DFT results

Crystal, Symmetry, Functional, Result
LiLa2WO6, P21/c, r2SCAN+U, mean net atomic charge of Li from Bader analysis 0.91 e; mean net atomic charge of La from Bader analysis 2.16 e; mean net atomic charge of W from Bader analysis 2.80 e; mean net atomic charge of O from Bader analysis -1.34 e
AgCl6IrMn, "P-31c, no. 163", r2SCAN+U, net magnetic moment μ 0.00 μB per atom
AgInSc2, "Fm-3m, no. 225", r2SCAN meta-GGA, ΔHf -0.43 eV/atom
Pt9Sc2Zn, "P4/mmm, no. 123", r2SCAN meta-GGA, PDOS(EF) of scandium 3d orbitals per eV per atom of Sc 0.24; PDOS(EF) of platinum 5d orbitals per eV per atom of Pt 0.80; PDOS(EF) of zinc 3d orbitals per eV per atom of Zn 0.013